Calculated properties

Tetrakis(dimethylamido)zirconium adsorbed on a full inhibitor layer of acetylacetone (enol) (bound by Hacac → C5H7O2* + ½ H2; 3.4 per nm²) on clean TiN(100) surface (surface cell area 1.78 nm²) was studied in r2SCAN+rVV10 (remark: not checked against measurements; its electronic state is in doubt), where its adsorption energy of the intact molecule, negative when bound equals -0.71 eV.
An ordered monolayer of the carboxylic acid C13H10O2 (R-COOH → RCOO* + H*, R = biphenyl-4-yl, H* on a surface anion) on alpha-phase Al2O3 with a clean exposed (0001) plane was studied in BEEF-vdW on rev-vdW-DF2 geometries (remark: this kind of calculation missed its lab check), where its energetically most favorable coverage on a per-molecule basis (out of 2.56, 3.41 and 5.11) equals 3.41 molecules/nm².
Al-site Ru in the asymmetrical (1 -4 1)/(-11 -4 5) GB (Σ27, 35.4°) of RuAl with the CsCl structure (areal antisite concentration of 1.77 nm⁻², lowest-energy geometry obtained) was studied in r2SCAN + Landauer transport (remark: this method missed its lab check on pure metals' clean boundaries; without spin, though a magnetic state lies lower), where its resistance–area product (RA) equals 1.87 fΩ m², its 1 − T̄ for electrons incident from the (1 -4 1) grain (T̄ = mean transmission probability) equals 70.8 %, its 1 − T̄ for electrons incident from the (-11 -4 5) grain (T̄ = mean transmission probability) equals 71.9 % and its area-normalised Landauer conductance, G/A equals 0.3815 ×10¹⁵ S/m².
the product complex of the gas-phase ligand exchange AlH(CH3)2 + AlH3 → AlH2(CH3) + AlH2(CH3) (singlet spin state) was studied in ωB97X-D3(BJ), where its Al-C internuclear distance for the bond formed in going from reactants to products equals 1.94 angstrom and its Mayer bond order of the Al–C bond formed in the reaction equals 1.11.
Within a collision-limit estimate on CCSD(T)//PBE0-D3(BJ), the gas-phase reaction [SnCl2]2 → 2 SnCl2 (remark: not checked against measurements) is found to have a maximum possible log10 k∞ at 200 °C, k∞ in s⁻¹ of 6.6, a maximum possible log10 k∞ at 300 °C, k∞ in s⁻¹ of 8.6 and a maximum possible log10 k∞ at 400 °C, k∞ in s⁻¹ of 10.1.
H2O adsorbed on a full inhibitor layer of 3-hexyne (bound by hexyne + H* → C6H11*; 2.5 per nm²) on amorphous HfO2 surface with an OH density of 6.7 nm⁻² (1.19 nm² supercell, gas pressure 10 Pa) was studied in transition-state theory on rev-vdW-DF2//r2SCAN+rVV10 (remark: r2SCAN+rVV10 missed its lab check on layers' densities and losses; one patch of a glass that a learned potential made), where its log10 of the equilibrium fractional coverage by the intact molecule at 250 °C, ignoring reactions equals -4.1.
Within RPBE//rev-vdW-DF2, COH* -> CO* + H* on RhSi(011) with the MnP structure, Si-terminated, in the b < a < c setting (remark: not checked against measurements) is found to have an energy of reaction with all species adsorbed separately of -1.42 eV.
Within r2SCAN+rVV10, the reaction Sn* + 4 F* + 4 Sn(acac)2(g) → Sn vacancy + Sn(acac)4(g) + 4 SnF(acac)(g) at a top Sn atom (originally bonded to 6 F) on SnF4(001) (1.65 nm² supercell) (remark: this method missed its lab check on which materials etch) is found to have an overall reaction energy per atom removed of 3.88 eV.